Calculated properties

Formula & Space group & System & Functional & Remark & Result \\
\hline
β-Si3N4(0001) with 6.0 NH2 and 6.0 NH per nm² & - & reaction N-H* + AlMe2(OiPr) → N-AlMe(OiPr)* + CH4 (first ligand exchange), 1.50 nm² cell & transition-state theory on ωB97M-V//r2SCAN+rVV10 & r2SCAN+rVV10 missed its lab check on barriers & log10 of the surface reaction rate constant in s⁻¹, starting from the adsorbed state, at 100 °C -6.8; log10 of the surface reaction rate constant in s⁻¹, starting from the adsorbed state, at 200 °C -2.6; log10 of the surface reaction rate constant in s⁻¹, starting from the adsorbed state, at 300 °C 0.1; log10 of the surface reaction rate constant in s⁻¹, starting from the adsorbed state, at 400 °C 2.0 \\
amorphous oxide of In and Ga in the atomic ratio 1:5 & - & O atom (bonded to 2 Ga; to 3 Ga without the defect; 2.11 Å from the defect) at an O vacancy holding one H (charge +1; as H on metal; the missing O was bonded to 3 Ga; nearest metals Ga at 2.0 Å, Ga at 2.2 Å, Ga at 2.7 Å, Ga at 3.0 Å and Ga at 3.3 Å) & LAK on r2SCAN geometries & such values missed their lab check; a learned potential made the glass; includes a lasting rearrangement of the glass; the sign means little, as η is near 1 & oxygen-17 quadrupolar coupling C_Q 4.15 MHz \\
OH-covered Cu2O(100) (5.6 bridging OH per nm²), a model for native Cu oxide & - & reaction Ru(EtCp)2 → C14H17Ru* + H* (by C-H scission, and then H2O leaves to the gas; Ru(EtCp)2 = bis(ethylcyclopentadienyl)ruthenium) at a full inhibitor layer of acetylacetone (enol) (bound by Hacac + OH* → C5H7O2* + H2O; 2.8 per nm²), less one molecule per cell,, at a gas pressure of 10 Pa, in a 1.43 nm² simulation cell & transition-state theory on HSE06-D3(BJ)//r2SCAN+rVV10 & not checked against measurements; with estimated vibrations & log10 of the net rate per site in s⁻¹ at 150 °C, for this reaction in the absence of competing ones -7.1; log10 of the net rate per site in s⁻¹ at 250 °C, for this reaction in the absence of competing ones -6.0; log10 of the net rate per site in s⁻¹ at 350 °C, for this reaction in the absence of competing ones -5.1 \\
Si2N2O with an amorphous structure & - & reaction Si-O + HBr → Si-Br + H-O of one molecule with one Si-O bond, local geometry of one site picked for low-energy transition and final states: 1.63 Å bond from the attacked Si (3 O and 1 N ligands) to the leaving O (bound to 2 Si, 120° apart) & transition-state theory on r2SCAN+rVV10 & not checked against measurements; a learned potential made the glass; rough, as the saddle's unstable mode wasn't resolved; the attacked bond doesn't fully break; no tunnelling or back reaction & log10 of the pre-exponential factor in s⁻¹ at 900 °C, including the zero-point contribution 11.9 \\
the midpoint of the slip by 1/3[1-100] on (0001) in a random hcp Ti0.5Zr0.5 alloy & - & without segregation & r2SCAN & not checked against measurements; a lower, probably false magnetic state was set aside & generalized stacking fault energy per unit area 282 mJ/m² \\
YAu2 & #139 & r²SCAN geometry & HSE06 + Boltzmann transport with a constant relaxation time & the same calculation in r2SCAN missed its lab check on Hall coefficients for a constant mean free path; the mean Hall coefficient's sign depends on the scattering that is assumed & ordinary low-field Hall coefficient RH for B ∥ a at 295 K (negative for electrons) -3.35 ×10⁻¹⁰ m³/C; low-field ordinary RH (295 K, H ∥ c) 1.41 ×10⁻¹⁰ m³/C; low-field ordinary Hall constant at 295 K, averaged over field directions (positive if hole-like) -1.76 ×10⁻¹⁰ m³/C \\
gas-phase elimination of an atomic fluorine anion from AsF3⁻ to leave AsF2 & - & - & ωB97M-V//ωB97X-D3(BJ) & not checked against measurements & reaction energy for dissociation at 0 K 2.27 eV \\
sulfur vacancy (V_S) close to the interface of single-layer MoS2 with h-BN & - & z = 1.5 Å into the ML MoS2 from interface 2, site with 3 Mo nearest neighbours & r2SCAN+rVV10 & one site in one model; one charge is only metastable; not converged with the cell's size; a broken-symmetry spin state; the same calculation in HSE06 missed its lab check & CTL (-1/-2) referenced to the VBM of single-layer MoS2 2.04 eV \\
glassy InGaZnO4 & - & O atom (bonded to 2 In and 1 Ga; 3.59 Å from the defect) at interstitial H (charge -1; as a hydroxyl; nearest metals Zn at 2.3 Å, Zn at 2.5 Å, Ga at 2.6 Å, Zn at 2.6 Å and Ga at 2.7 Å) & r2SCAN & not checked against measurements; a learned potential made the glass; metals trap two of the electrons, and in HSE06 such forms are almost never as stable as charge +1; without the cell's charged background, about 0.2 eV higher per unit of positive charge; with the core hole its sign may differ & initial-state contribution to the O 1s binding energy shift from the average over O atoms in the defect-free film -0.05 eV; O 1s binding energy shift without final-state effects, relative to the same atom in the absence of the defect 0.54 eV \\
gaseous As(SiH3)3 & - & name: tris(silyl)arsine & binary-encounter-Bethe (BEB) theory on Hartree-Fock orbitals with an ωB97M-V threshold & not checked against measurements & electron-impact TICS at 70 eV 16.8 Å²; electron-impact TICS at 100 eV 15.5 Å²; electron-impact TICS at 200 eV 11.3 Å²; electron-impact TICS at 500 eV 6.22 Å²; electron-impact TICS at 1000 eV 3.67 Å² \\
second activated complex formed as HF splits the germanium–oxygen bond of Ge(OH)3-OGeH3 (a cluster mimicking GeO2) in aqueous solution & - & 3 further explicit waters, etchant at 1 mol/L, associative path; at this point: H transfer & ωB97M-V/SMD//B3LYP-D4 & - & WBI of the Ge–O bond to the leaving group 0.55; q_IAO(central Ge) 1.76 e; IAO charge on the leaving O -0.87 e \\
cobalt at the coincidence-lattice interface of rhodium (111) with the (0001) face of β-phase Si3N4 & - & substituting for Rh 1.1 Å from the interface plane, one solute atom per 1.56 nm², matched at 25:3 surface cells, rotated by 30°, Si3N4 strained by 2% and 2% & r2SCAN & not checked against measurements; an idealized interface, with no sites tried inside the Si3N4 & segregation energy relative to a substitutional site in bulk Rh (negative = favorable segregation) -0.30 eV \\
the reaction Al(CH3)(Cp)* → Al(CH3)* + (Cp)* on Al-terminated γ-TiAl(110) & - & - & r2SCAN+rVV10//rev-vdW-DF2 & the same calculation in rev-vdW-DF2 missed its lab check; the slab's lower magnetic state isn't used & energy barrier for the surface reaction from the adsorbed initial state 0.37 eV \\
N-substituted SrTiO3 perovskite (2 N replacing O, 1 O vacancy, 8-f.u. cell) & - & unstressed, most stable arrangement identified, Pm space group, pseudo-cubic notation with a ≤ b ≤ c & PBEsol on r2SCAN+rVV10 geometries & this method missed its lab check & high-frequency dielectric constant along a 6.22; ε∞ along b 6.27; clamped-ion dielectric constant in the c direction 6.44 \\
TiN(111) covered by a complete O layer continuing the N sublattice, with H on one third of the O atoms & - & butylphosphonic acid adsorbed, lateral cell area: 0.93 nm² & r2SCAN+rVV10 & - & shift in the slab cell's dipole moment caused by adsorption (positive end towards vacuum counted as positive) -0.06 e Å; adsorbate-induced work function shift 0.12 eV; zero-point correction to the adsorption energy, ΔE_ZPE 0.01 eV; ΔS_ads (harmonic, 250 °C, 1 bar) -224 J/(mol K) \\
amorphous oxide of In and Zn in the atomic ratio 5:1 & - & O atom (bonded to 3 In; 3.99 Å from the defect) at an O vacancy holding two H (charge 0; as two H on metals; the missing O was bonded to 3 In; nearest metals In at 2.0 Å, In at 2.1 Å, In at 2.3 Å, In at 2.8 Å and In at 3.3 Å) & r2SCAN & such values missed their lab check; a learned potential made the glass & oxygen-17 quadrupolar coupling C_Q 5.29 MHz; EFG asymmetry parameter η 0.47 \\
pristine β-Ga2O3(010) & - & top Ga atom (originally bonded to 3 O) carrying 3 Cl and 1 PMe3 (the surface has 3 H on its O atoms), lateral cell area of 1.37 nm² & r2SCAN+rVV10 & a state may be metastable; the surface is metastable, as it has a lower form & net Bader charge on the Ga atom 1.70 e; total ligand charge by Bader partitioning -1.56 e; outward displacement of the Ga atom 1.87 Å; minimum Ga-surface bond length 1.84 Å; number of bonds still linking the Ga atom to the surface 2 \\
Cu(111) (clean surface) & - & I atom (bonded to 3 Cu of the surface; one of 2 alike) of intact adsorbed SiH2I2, adsorption density 1.14 nm⁻² & r2SCAN on r2SCAN+rVV10 geometries & partly dissociated, with a bond stretched by over 18%; at best metastable, as a reacted form is lower & ground-state q_Bader(I) -0.31 e; QTAIM charge of I in the presence of the core hole, including the hole's charge 0.04 e; number of electrons gained by the adsorbate on core-hole formation from Bader analysis, which overestimates the charge transfer 0.70 \\
Si-doped orthorhombic Pbcn Hf0.5Zr0.5O2 with 3.12% of cation sites doped & - & relaxed lattice parameters and positions (zero stress), one Zr16Hf15SiO64 SQS, no configurational averaging & HSE06 on r2SCAN+rVV10 geometries & not checked against measurements & energy above the polar orthorhombic phase (Pca2_1) 9.6 meV per formula unit \\
Ir(111) (clean surface) & - & Si atom (in C2H6NSi; bonded to N, and to 3 Ir of the surface) of reacted SiH3(NMe2) (split into C2H6NSi (on Ir) and 3 × H (on Ir)), adsorption density 0.98 nm⁻² & RPBE ΔSCF on r2SCAN+rVV10 geometries & its lab check passed, but had no case like this; other products may be lower & Si 2p3/2 core-electron binding energy (CEBE) from EF on a scale anchored to one measured line 100.05 eV \\
tetragonal BaTiO3(001) film (space group P4mm) between two short-circuited SrO-terminated SrRuO3(001) electrodes & - & 25 cation layers, TiO2-terminated, cubic perovskite SrRuO3 strained to match the film, abrupt interfaces, single domain & r2SCAN+rVV10 & the same calculation in HSE06 missed its lab check; a band edge is near the Fermi level in r2SCAN+rVV10, so carriers may spill into the film & electron Schottky barrier height with polarization pointing away from the interface 1.16 eV; EC − EF at the interface that the polarisation points towards 0.25 eV; EF − EV at the interface that the polarisation points away from 1.05 eV; hole Schottky barrier height with polarization pointing toward the interface 1.96 eV \\
amorphous oxide of Ga and Zn in the atomic ratio 5:1 & - & Ga atom (with a share of the trapped electrons; neighbours O at 1.85 and 1.92 Å; H at 1.63 Å; nearest metal Ga at 2.48 Å; 1.35 Å from the defect) at an O vacancy holding one H (charge -1; as H on metal; the missing O was bonded to 3 Ga; nearest metals Ga at 1.3 Å, Ga at 2.0 Å, Ga at 2.4 Å, Ga at 3.0 Å and Ga at 3.5 Å) & HSE06 on r2SCAN geometries & such values missed their lab check; a learned potential made the glass; metals trap two of the electrons, and in HSE06 such forms are almost never as stable as charge +1; the sign means little, as η is near 1 & ⁷¹Ga quadrupolar coupling constant C_Q 17.3 MHz; EFG asymmetry parameter η 0.91 \\
gaseous ZrCl3(NHtBu)⁺ & - & doublet, cation of: (tert-butylamido)trichlorozirconium & ωB97X-D3(BJ) & - & highest Cl Hirshfeld spin population 0.01; Hirshfeld spin population on the tert-butylamido ligand 0.93 \\
reaction Al(CH3)* → Al* + CH3* on Al/Sc-terminated Al3Sc(111) precovered with 13.8 Al per nm² & - & simulation cell of 1.16 nm² in the surface plane & harmonic transition-state theory on RPBE//rev-vdW-DF2 & - & log10 of the forward rate constant in s⁻¹ at 200 °C 0.5; log10 of the forward rate constant in s⁻¹ at 300 °C 2.5; log10 of the forward rate constant in s⁻¹ at 400 °C 3.9; log10 of the reverse reaction rate per site in s⁻¹ at unit coverages and 300 °C 8.0 \\